Computed values

We ran r2SCAN+rVV10 on the reaction [C2H3O2]* + Ru(EtCp)(NC4H4) → EtCp* + [C2H3O2]Ru(NC4H4) (Ru(EtCp)(NC4H4) = (ethylcyclopentadienyl)(pyrrolyl)ruthenium) at a full inhibitor layer of acetic acid (bound by AcOH + OH* → C2H3O2* + H2O; 0.7 per nm²) on amorphous SiO2 with a methylated surface, used as a model of SiOCH, having 2.8 Si-CH3 and 1.4 OH per square nanometer (1.45 nm² surface unit cell) (remark: not checked against measurements; one patch of a glass that a learned potential made; the slab may have a lower form) and found that its reaction energy from the separated reactants to the separated products is 2.89 eV.
When the reaction Si-H + H2O → Si-OH + H2 of one molecule with one Si-H bond in hydrogenated amorphous silicon carbonitride (SiCN:H) with 21% H (modelled as Si46N32C26H28) (mean over 3 typical bonds) is calculated with r2SCAN+rVV10 (remark: barely checked against measurements; the glass is a bond-switching model; this glass's gap and easiest reactions may be those of defects; probably about 0.2 eV too low, to judge by coupled cluster on molecules; many such bonds gave no path), the energy of the transition state with respect to the separated reactants (free molecule and glass) is 1.40 eV and the barrier to reaction from the molecule's energetically most favourable state beside the bond is 1.83 eV.
We ran r2SCAN+rVV10 on WCl5 adsorbed on amorphous Al2O3 surface bearing 7.2 OH groups per nm² (1.11 nm² surface unit cell) (remark: includes a surface proton's move; one patch of a glass that a learned potential made; the adsorbed molecule has a nearly broken bond; the slab has a lower form) and found that its supercell dipole moment change due to adsorption, positive when the positive end points to the vacuum is -0.91 e Å, its zero-point correction to the adsorption energy, ΔE_ZPE is 0.07 eV and its adsorption entropy from harmonic vibrational frequencies at 250 °C and 1 bar is -211 J/(mol K).
We ran HSE06 on r2SCAN geometries on an O atom (bonded to 3 In; 3.25 Å from the defect) at interstitial H (charge -1; as a hydroxyl; nearest metals In at 2.7 Å, In at 2.8 Å, In at 2.8 Å, Ga at 2.8 Å and Ga at 2.9 Å) in InGaZnO4 in a low-density amorphous state at 4.75 g/cm³ (remark: such values missed their lab check; a learned potential made the glass; it may ionize in a larger cell; metals trap two of the electrons, and in HSE06 such forms are almost never as stable as charge +1; includes a lasting rearrangement of the glass) and found that its ¹⁷O quadrupole coupling constant (C_Q) is 5.29 MHz.